DFT results

compound	system	functional	remark	result
an isolated pair of neutral Tc and Cd atoms	lowest electronic state found, relative to the separate atoms	scalar-relativistic Hartree-Fock	not checked against measurements	interaction energy (1.4 Å apart) 47.98 eV; interaction energy (1.5 Å apart) 34.01 eV; interaction energy (1.6 Å apart) 23.94 eV; interaction energy (1.8 Å apart) 11.68 eV; interaction energy (2 Å apart) 5.835 eV; interaction energy (2.2 Å apart) 3.011 eV
neutral Co atom interacting with a neutral Os atom in vacuum	lowest electronic state found, relative to the separated-atom limit	scalar-relativistic PBE0	not checked against measurements; lacks spin-orbit coupling, which matters here	interaction energy (1 Å apart) 135.5 eV; interaction energy (1.1 Å apart) 79.54 eV; interaction energy (1.2 Å apart) 46.23 eV; interaction energy (1.3 Å apart) 26.58 eV; interaction energy (1.4 Å apart) 15.13 eV; interaction energy (1.5 Å apart) 8.548 eV
an isolated pair of neutral C and Te atoms	lowest electronic state found, relative to the separate atoms	scalar-relativistic MP2	not checked against measurements	interaction energy (1.6 Å apart) -3.220 eV; interaction energy (1.8 Å apart) -5.099 eV
an isolated pair of neutral Rh and Ba atoms	lowest electronic state found, relative to the separate atoms	scalar-relativistic ωB97M-V	not checked against measurements	interaction energy (1.4 Å apart) 37.22 eV; interaction energy (1.5 Å apart) 21.51 eV; interaction energy (1.6 Å apart) 11.53 eV; interaction energy (1.8 Å apart) 1.418 eV; interaction energy (2 Å apart) -2.036 eV; interaction energy (2.2 Å apart) -2.770 eV
an isolated pair of neutral Cr and Sb atoms	lowest electronic state found, relative to the separate atoms	scalar-relativistic Hartree-Fock	not checked against measurements	interaction energy (1.3 Å apart) 52.28 eV; interaction energy (1.4 Å apart) 35.26 eV; interaction energy (1.5 Å apart) 24.15 eV; interaction energy (1.6 Å apart) 16.76 eV; interaction energy (1.8 Å apart) 8.102 eV; interaction energy (2 Å apart) 3.632 eV
an isolated pair of neutral K and Tl atoms	lowest electronic state found, relative to the separate atoms	scalar-relativistic ωB97M-V	not checked against measurements; lacks spin-orbit coupling, which matters here	interaction energy (2.8 Å apart) 0.043 eV; interaction energy (3 Å apart) -0.249 eV
an isolated pair of neutral Sc and Cu atoms	lowest electronic state found, relative to the separate atoms	scalar-relativistic ωB97M-V	not checked against measurements	interaction energy (1.1 Å apart) 45.67 eV; interaction energy (1.2 Å apart) 28.55 eV; interaction energy (1.3 Å apart) 17.89 eV; interaction energy (1.4 Å apart) 11.30 eV; interaction energy (1.5 Å apart) 7.190 eV; interaction energy (1.6 Å apart) 4.567 eV
neutral Y atom interacting with a neutral Sn atom in vacuum	lowest electronic state found, relative to the separated-atom limit	scalar-relativistic PBE0	not checked against measurements	interaction energy (2.2 Å apart) 0.437 eV; interaction energy (2.4 Å apart) -0.959 eV; interaction energy (2.6 Å apart) -1.707 eV